First-principles data

Calculations on hexagonal ordered Sr0.5Ca0.5PdP (P-6m2) with DFT (r2SCAN) yield a V/N of 21 Å³ per atom.
Calculations on RbCdBr3 (I4/mcm) with hybrid DFT (HSE06) yield a calculated Eg (direct) of 2.60 eV.